DFT results

Compound  System  Functional  Remark  Result
dissociation step *HCOOH → *HCO + *OH on F/Mo(110) with 10.7 F atoms per nm² already on the surface  lateral cell area: 1.12 nm²  optB88-vdW//rev-vdW-DF2  the same calculation in rev-vdW-DF2 missed its lab check on clean surfaces' barriers; the layer has a lower arrangement that the search missed; the barrier may be too high, as the path starts above the reactants' lowest state; the layer rearranges into a higher form than its reference, and a lower one may exist; any barrier to entering the layer is left out  apparent activation barrier, referenced to the gas-phase reactant -0.92 eV
the reaction SiF4* → SiF3* + F* on Ir(211) precovered with 16.4 Si per nm²  1.09 nm² cell  RPBE//rev-vdW-DF2  the layer is metastable  apparent activation barrier, referenced to the gas-phase reactant 1.14 eV; ΔE$_{TS}$ relative to the clean surface (gas-phase reference for both) 0.04 eV
the reaction WO2Cl2* → WOCl2* + O* on W(110)  -  RPBE//rev-vdW-DF2  the saddle has no imaginary mode on a rigid slab; it probably has a faster way to split; further bonds break past the saddle  apparent activation barrier, referenced to the gas-phase reactant -2.17 eV
the reaction O2* → 2 O* on Rh(111) precovered with 6.0 Cl per nm²  1.01 nm² cell  rev-vdW-DF2  this method missed its lab check on clean surfaces' barriers; any barrier to entering the layer is left out  apparent activation barrier, referenced to the gas-phase reactant -0.99 eV
the reaction CH3CH2CH3* → CH3CH2CH2* + H* on Ru/Si-terminated CsCl-type RuSi(110)  -  RPBE//rev-vdW-DF2  -  apparent activation barrier, referenced to the gas-phase reactant 1.59 eV
oxygen transfer to the surface (CO$_{2}$* → CO* + O*) on tetragonal MoSi$_{2}$(112) with Si termination and an initial O adatom density of 12.1 nm⁻²  lateral cell area: 1.24 nm²  r2SCAN+rVV10//rev-vdW-DF2  the same calculation in rev-vdW-DF2 missed its lab check on clean surfaces' barriers; the layer has a lower arrangement that the search missed; the barrier may be too high, as the path starts above the reactants' lowest state; the surface itself rearranges; the layer rearranges into a higher form than its reference, and a lower one may exist; may include a further rebuilding of the surface  apparent activation barrier, referenced to the gas-phase reactant 0.60 eV
reaction Al(C2H5)3* → Al(C2H5)2* + C2H5* on Al-terminated θ-CuAl2(001) precovered with 1.1 dmap per nm²  1.83 nm² cell, dmap: 1-dimethylamino-2-propoxide  RPBE//rev-vdW-DF2  the saddle has no imaginary mode on a rigid slab; the saddle is mainly another motion than the bond's breaking  apparent activation barrier, referenced to the gas-phase reactant 0.48 eV
the reaction SiH3N(C(CH3)(NCH3))(CH3)* → Me-amd* + SiH3* on Ru(0001)  Me-amd: N,N'-dimethylacetamidinate  rev-vdW-DF2  this method missed its lab check; it probably has a faster way to split; only an estimate, as no saddle converged; a reactant or product has no intact minimum  apparent activation barrier, referenced to the gas-phase reactant -2.89 eV
the reaction SiI3OC(CH3)(CHC(CH3)(O))* → acac* + SiI3* on Si-terminated NiSi2(111)  acac: acetylacetonate  optB88-vdW//rev-vdW-DF2  the same calculation in rev-vdW-DF2 missed its lab check; only an estimate, as no saddle converged  apparent activation barrier, referenced to the gas-phase reactant -1.48 eV
dissociation of adsorbed CH$_{3}$F into CH$_{3}$* and F* on Si-terminated Mo$_{3}$Si(110)  -  RPBE//rev-vdW-DF2  a structure isn't fully relaxed  apparent activation barrier, referenced to the gas-phase reactant 1.00 eV
reaction Ti(N(CH3)2)4* → Ti(CH3NCH2)(N(CH3)2)3* + H* on Si-terminated C54-TiSi2(111) precovered with 17.6 Ti per nm²  lateral cell area: 1.82 nm²  optB88-vdW//rev-vdW-DF2  the same calculation in rev-vdW-DF2 missed its lab check on clean surfaces' barriers; the barrier may be too high, as the path starts above the reactants' lowest state; the program warned about an electronic state  apparent activation barrier, referenced to the gas-phase reactant -2.82 eV
reaction Ru(CO)4* → Ru(CO)3* + CO* on Al-terminated RuAl(100) precovered with 3.7 C2H5 per nm²  lateral cell area: 1.07 nm²  optB88-vdW//rev-vdW-DF2  the same calculation in rev-vdW-DF2 missed its lab check on clean surfaces' barriers; the layer rearranges into a higher form than its reference, and a lower one may exist  apparent activation barrier, referenced to the gas-phase reactant -2.21 eV; ΔE$_{TS}$ relative to the clean surface (gas-phase reference for both) 0.87 eV